Calculated properties

amorphous hydrogenated silicon carbonitride (a-SiCN:H) containing 21 at.% hydrogen (Si₄₆N₃₂C₂₆H₂₈ model), reaction Si-N + H2 → Si-H + H-N of one molecule with one Si-N bond, at one 1.74 Å bond picked as typical, with the attacked Si bonded to 2 N and 2 C, and the leaving N to 3 Si at angles of 90° and 129° to the bond, at the transition state
functional: r²SCAN+rVV10
remark: the glass is a bond-switching model; other bonds change too; the highest of 2 saddles; the attacked bond doesn't fully break
imaginary wavenumber with the rest of the glass held still: 294 cm-1
distance from the attacked Si to the leaving N: 1.80 Å
distance from the attacked Si to the molecule's attacking H: 2.26 Å
distance from the molecule's attacking H to the transferred H: 0.86 Å
distance from the leaving N to the transferred H: 1.40 Å

fluorosilicate glass (SiOF) with 7% F (modelled as Si36F8O68), reaction Si-F + H2S → Si-SH + HF of one molecule with one Si-F bond, at one 1.58 Å bond picked as typical, with the attacked Si bonded to F at 1.58, O at 1.60, O at 1.62 and O at 1.62 Å, and the leaving F to 1 Si, at the transition state
functional: r²SCAN+rVV10
remark: the glass is a bond-switching model
imaginary wavenumber with the rest of the glass held still: 694 cm-1
distance from the attacked Si to the leaving F: 1.93 Å
distance from the attacked Si to the molecule's S: 2.26 Å
distance from the molecule's S to the transferred H: 1.53 Å
distance from the leaving F to the transferred H: 1.28 Å

porous carbon-doped oxide (SiCOH) with a methyl-to-silicon ratio of 2:3 (Si₂₇C₁₈O₄₅H₅₄ supercell), reaction Si-O + CH3OH → Si-OCH3 + H-O of one molecule with one Si-O bond, in the transition-state structure for one 1.61 Å bond of the attacked SiO4 unit, selected for a low-energy TS, the leaving O bridging 2 Si at an angle of 148°
functional: r²SCAN+rVV10
remark: the glass is a bond-switching model
imaginary wavenumber with the rest of the glass held still: 722 cm-1
distance from the attacked Si to the leaving O: 1.98 Å
distance from the attacked Si to the molecule's O: 1.78 Å
distance from the molecule's O to the transferred H: 1.14 Å
distance from the leaving O to the transferred H: 1.29 Å

a-As₂Se₃, reaction As-Se + NH3 → As-NH2 + H-Se of one molecule with one As-Se bond, at one 2.43 Å bond picked for a low transition state and for a low product, with the attacked As bonded to 3 Se, and the leaving Se to 2 As at an angle of 91° to the bond, at the transition state
functional: r²SCAN+rVV10
remark: a learned potential made the glass
imaginary wavenumber with the rest of the glass held still: 463 cm-1
distance from the attacked As to the leaving Se: 3.22 Å
distance from the attacked As to the molecule's N: 1.92 Å
distance from the molecule's N to the transferred H: 1.55 Å
distance from the leaving Se to the transferred H: 1.61 Å

a-In₂O₃, reaction In-O + NH3 → In-NH2 + H-O of one molecule with one In-O bond, at one 2.15 Å bond picked for a low product, with the attacked In bonded to 6 O, and the leaving O to 4 In at angles of 95°, 103° and 124° to the bond, at the transition state
functional: r²SCAN+rVV10
remark: a learned potential made the glass; other bonds change too; leaves out any barrier to the bond's final parting
imaginary wavenumber with the rest of the glass held still: 330 cm-1
distance from the attacked In to the leaving O: 2.81 Å
distance from the attacked In to the molecule's N: 2.22 Å
distance from the molecule's N to the transferred H: 1.15 Å
distance from the leaving O to the transferred H: 1.28 Å

a-LaAlO₃, reaction Al-O + NH3 → Al-NH2 + H-O of one molecule with one Al-O bond, at the TS of a bond of 1.79 Å taken as typical, attacked Al having 4 O neighbours, leaving O having 2 Al and 1 La neighbours at 93° and 126° from the bond
functional: r²SCAN+rVV10
remark: a learned potential made the glass; other bonds change too; the attacked bond doesn't fully break
imaginary wavenumber with the rest of the glass held still: 1088 cm-1
distance from the attacked Al to the leaving O: 1.93 Å
distance from the attacked Al to the molecule's N: 1.94 Å
distance from the molecule's N to the transferred H: 1.32 Å
distance from the leaving O to the transferred H: 1.21 Å

amorphous hydrogenated silicon carbide (a-SiC:H) containing 42 at.% hydrogen (Si₄₀C₄₄H₆₀ model), reaction Si-C + HCl → Si-Cl + H-C of one molecule with one Si-C bond, transition state, typical 1.92 Å bond, attacked Si [4 C], leaving C [2 H, 2 Si, 103°, 109° and 120° to the bond]
functional: r²SCAN+rVV10
remark: the glass is a bond-switching model
imaginary wavenumber with the rest of the glass held still: 99 cm-1
distance from the attacked Si to the leaving C: 2.18 Å
distance from the attacked Si to the molecule's Cl: 3.38 Å
distance from the molecule's Cl to the transferred H: 1.77 Å
distance from the leaving C to the transferred H: 1.20 Å

hydrogenated a-C containing 36 atom % H (C₉₆H₅₄ supercell), reaction C=C + HBr → C(Br)-CH of one molecule with one C=C bond, at one 1.34 Å bond picked for a low transition state, with the attacked C bonded to 3 C, and the double bond's other C to 1 H and 2 C at angles of 119° and 126° to the bond, at the transition state
functional: r²SCAN+rVV10
remark: the glass is a bond-switching model
imaginary wavenumber with the rest of the glass held still: 466 cm-1
distance from the attacked C to the double bond's other C: 1.44 Å
distance from the attacked C to the molecule's Br: 3.04 Å
distance from the molecule's Br to the transferred H: 2.13 Å
distance from the double bond's other C to the transferred H: 1.14 Å